First-principles data

| formula | space group | system | functional | remark | result |
|---|---|---|---|---|---|
| Li3Tl | Fm-3m | r2SCAN-relaxed structure | r²SCAN with spin–orbit coupling | - | product of bulk resistivity and electron mean free path, ρ₀λ, for constant mean free path 11.1 ×10⁻¹⁶ Ω m² |
| magnesium oxide | Fm-3m | point defect Au_{Mg}, charge-state-specific ground-state geometry | DFT (r2SCAN) | the spin is unsure; the supercell may bias an open shell's anisotropy; not checked against measurements | change in formation energy per unit tensile biaxial strain in the (001) plane for charge state +1 with the Fermi level at the valence band maximum -116 meV/%; formation energy change per unit tensile strain under [110] uniaxial stress, q = +1, EF at the valence band maximum -55 meV/% |
| gas-phase dissociative ionization e⁻ + AlMe(OMe)2 → Al(OMe)2⁺ + CH3 + 2 e⁻ | - | - | B2GP-PLYP-D3(BJ)//ωB97X-D3(BJ) | not checked against measurements | Eth (thermochemical, 0 K) 10.26 eV |
| wurtzite GaN alloyed with Zn and Mo at 25% and 8.33% of the cation sites, respectively | - | stress-free, Ga32Zn12Mo4N48 SQS supercell, one configuration | r²SCAN+rVV10 | not checked against measurements | unit-cell parameter a 3.219 Å; c lattice parameter 5.218 Å |
| gas-phase ion-pair formation e⁻ + RuMe(CO)2 → RuMe(CO)⁻ + CO⁺ + e⁻ | - | - | B2GP-PLYP-D3(BJ)//ωB97X-D3(BJ) | not checked against measurements; a ground state's spin is unsure | Eth (thermochemical, 0 K) 14.54 eV |
| gaseous WF5(OEt) | - | name: ethoxopentafluorotungsten | ωB97M-V//ωB97X-D3(BJ) | not checked against measurements | vertical ionisation energy (VIE) 12.24 eV; electron affinity (vertical) 2.00 eV; electron affinity (adiabatic) 2.55 eV; VDE of the anion 3.18 eV |
| isolated neutral Ga–Sb atom pair | - | pair energy minus the sum of the isolated-atom energies, lowest state found | scalar-relativistic r²SCAN | not checked against measurements | two-body interaction energy at 0.3 Å separation 9606.7 eV; two-body interaction energy at 0.35 Å separation 6460.4 eV; two-body interaction energy at 0.4 Å separation 4554.4 eV; two-body interaction energy at 0.45 Å separation 3231.3 eV; two-body interaction energy at 0.5 Å separation 2302.4 eV; two-body interaction energy at 0.6 Å separation 1263.1 eV |
| amorphous sp² network of BN | - | one Ar atom, at the bottleneck in one periodic cell, closest contact 2.32 Å between Ar of the gas and B of the glass, opening centred 2.09 Å from the nearest atom of the undisturbed structure | transition-state theory on r²SCAN+rVV10 | not checked against measurements; the glass is a bond-switching model; bonds of the glass change; counted from a lower form of the glass; one of the path's saddles is unconfirmed, so the barrier may be too low; uncertain by an order of magnitude or more; a real film may be far more permeable | common logarithm of that cell's permeation coefficient in mol/(m s Pa) for a dilute gas at 25 °C -88.2; common logarithm of that cell's permeation coefficient in mol/(m s Pa) for a dilute gas at 200 °C -60.9; common logarithm of that cell's permeation coefficient in mol/(m s Pa) for a dilute gas at 400 °C -47.1 |